First-principles data

BCs4I3S2 [P4/mmm], spin-unpolarized by DFT (r2SCAN) => calculated energy gap 3.86 eV
As2CuMn2Na [I41md] by DFT (r2SCAN) => calculated energy gap 0.54 eV
scheelite GeO4Th by hybrid DFT (HSE06) => calculated energy gap 6.13 eV
ClF4K [I4/mcm], start: r²SCAN by GW (G0W0@r2SCAN) => calculated energy gap 8.01 eV